Computed values

| formula | case | method | result |
|---|---|---|---|
| gas-phase reaction ZrCp2Et2 → ZrCp2Et + Et | - | PBE0-D3(BJ) | d(Zr-C) to the leaving ligand in the reactant 2.277 Å; total WMBO to the leaving ligand 0.80; inverse compliance constant of the breaking bond 146 N/m; total Bader charge of the departing ligand in the reactant complex -0.53 e; bond snapping energy (electronic, unrelaxed fragments) 301 kJ/mol |
| the gas-phase reaction ZrCl3(dmp) → ZrCl3 + dmp | dmp: 3-dimethylaminopropyl | PBE0-D3(BJ) | d(Zr-C) to the leaving ligand in the reactant 2.228 Å; d(Zr-N) to the leaving ligand in the reactant 2.436 Å; total WMBO to the leaving ligand 1.16; total Bader charge of the departing ligand in the reactant complex -0.39 e; bond snapping energy (electronic, unrelaxed fragments) 460 kJ/mol |
| gas-phase reaction Zr(tBu)Cl3 → ZrCl3 + tBu | - | PBE0-D3(BJ) | d(Zr-C) to the leaving ligand in the reactant 2.179 Å; total WMBO to the leaving ligand 0.84; inverse compliance constant of the breaking bond 193 N/m; total Bader charge of the departing ligand in the reactant complex -0.38 e; bond snapping energy (electronic, unrelaxed fragments) 293 kJ/mol |
| gas-phase reaction Zr(vinyl)(OMe)3 → Zr(OMe)3 + vinyl | - | PBE0-D3(BJ) | d(Zr-C) to the leaving ligand in the reactant 2.239 Å; total WMBO to the leaving ligand 0.79; inverse compliance constant of the breaking bond 184 N/m; total Bader charge of the departing ligand in the reactant complex -0.59 e; bond snapping energy (electronic, unrelaxed fragments) 373 kJ/mol |